According to ωB97M-V//ωB97X-D3(BJ), gaseous RhH2Cl (name: chlorodihydridorhodium) has a Rh 4d contribution to the orbital occupied by the extra electron at the optimized anion geometry of 79 %, a Rh 5s contribution to the orbital occupied by the extra electron at the optimized anion geometry of 12 %, a Cl 3p contribution to the orbital occupied by the extra electron at the optimized anion geometry of 9 % and an RMS orbital radius of the additional electron in the relaxed negative ion of 1.3 Å.

At the r2SCAN with HSE06 band edges level, a nitrogen atom occupying an arsenic lattice site in B3 aluminum arsenide (chemical potentials referenced to the elemental phases) (remark: not checked against measurements) shows a formation energy ΔE<sub>f</sub> with the Fermi level at the center of the bandgap of 0.25 eV and an equilibrium charge state for a mid-gap Fermi level of 0.00 e.